First-principles data

Within DFT (PBEsol), KNaSn₂O₃ in P1 is found to have a V/N of 19.9 Å³ per atom.
YPtIn₂ in Cmcm was studied in r2SCAN meta-GGA, where its heat of formation equals -0.89 eV/atom.
LiMg₂Pd in Fm3̄m was studied in r2SCAN meta-GGA, where its net magnetization equals 0.00 μB/atom.
Within r2SCAN, averaged at 300 K, CsZnScSe3 in Cmcm is found to have a direction-averaged hole mass of 0.62 mₑ.